First-principles data

vdW-DF-C09 predicts that AgAlO$_2$ (silver aluminate) in No. 33 has a conduction-band effective mass of 0.35 m₀.

PBEsol+D3 predicts that Kr (krypton) in No. 225 (P = 3 GPa) has a conduction-band effective mass of 0.37 m₀. When Kr (solid, Fm-3m) at ambient pressure is measured, the electron mass is 0.5 m_e (from Wannier series of methyl iodide impurity, impurity absorption spectra).

DFT-PBEsol predicts that Ag$_2$ZnSiSSe$_3$ in No. 8 (biaxially strained by -1.2% in the (001) plane) has a conduction-band effective mass of 0.12 m₀.

r2SCAN+SOC gives La$_2$SiO$_5$ (lanthanum oxyorthosilicate) in No. 15 a conduction-band effective mass of 0.79 m₀.

rev-vdW-DF2 predicts that Mo3S4Se2 in Cm (at 2 GPa) (remark: doubtful) has a conduction-band effective mass of 0.59 m₀.

DFT-PBEsol gives Al$_4$BAs$_5$ in No. 119 (cell parameters taken from Al$_4$BP$_5$) a conduction-band effective mass of 0.31 m₀.

revTPSS predicts that PbCO$_3$ (lead carbonate) in No. 59 (P = 2 GPa) has a conduction-band effective mass of 1.31 m₀.

rVV10 predicts that C$_{10}$H$_{18}$ in No. 14 (P = 1 GPa) (remark: doubtful: two programs disagree under rVV10) has a conduction-band effective mass of 1.92 m₀.